GeC2N2Se2 (P-1) by PBE0-1/3 -> calculated min. direct gap 3.947 eV
LiBaBi (P63/mmc) by HSE06 -> calculated min. direct gap 1.167 eV